At the r2SCAN level, ScHgF₄ [R3̄m] shows a theoretical density of 6.295 g/cc, an average nearest-neighbor distance ⟨d_NN⟩ of 2.184 Å, a cell length a of 3.693 Å, a length of lattice vector c of 21.54 Å and an average distance from the Hg site to its 8 nearest neighbors of 2.762 Å.